First-principles data

When TiZr3Sc3N8 in R-3m, no. 166 is calculated with r2SCAN, the scandium electric field gradient (Vzz) is -0.87 ×10²¹ V/m², the EFG asymmetry parameter η at the Sc site is 0.47, the absolute value of eQV_zz/h at the scandium nucleus is 4.62 MHz, the highest nuclear quadrupole resonance frequency of scandium is 0.967 MHz, the zirconium electric field gradient (Vzz) is -3.46 ×10²¹ V/m² and the EFG asymmetry parameter η at the Zr site is 0.16.

When Sn4GaZn3Sr2 in P-4m2, no. 115 is calculated with r2SCAN, the strontium electric field gradient (Vzz) is 1.27 ×10²¹ V/m², the EFG asymmetry parameter η at the Sr site is 0.41, the absolute value of eQV_zz/h at the strontium nucleus is 9.39 MHz, the highest nuclear quadrupole resonance frequency of strontium is 1.54 MHz, the gallium electric field gradient (Vzz) is -4.84 ×10²¹ V/m² and the EFG asymmetry parameter η at the Ga site is 0.00.

When PuSeI in Pmmn, no. 59 is calculated with r2SCAN+rVV10, the selenium electric field gradient (Vzz) is 2.10 ×10²¹ V/m², the EFG asymmetry parameter η at the Se site is 0.99, the iodine electric field gradient (Vzz) is -12.0 ×10²¹ V/m², the EFG asymmetry parameter η at the I site is 0.07, the absolute value of eQV_zz/h at the iodine nucleus is 199 MHz and the highest nuclear quadrupole resonance frequency of iodine is 59.7 MHz.

We ran r2SCAN+U+rVV10 on VCd2Cl6 in R-3, no. 148 and found that its cadmium electric field gradient (Vzz) is 2.92 ×10²¹ V/m², its EFG asymmetry parameter η at the Cd site is 0.00, its vanadium electric field gradient (Vzz) is -0.198 ×10²¹ V/m², its EFG asymmetry parameter η at the V site is 0.01, its absolute value of eQV_zz/h at the vanadium nucleus is 0.249 MHz and its highest nuclear quadrupole resonance frequency of vanadium is 0.053 MHz.